{"compound": "ScTiFeCo", "space_group": "F-43m", "method": "r2SCAN", "mean Bader basin volume (Sc) [Å³]": 9.9, "mean Bader basin volume (Ti) [Å³]": 10.7, "mean Bader basin volume (Fe) [Å³]": 17.8, "mean Bader basin volume (Co) [Å³]": 17.8}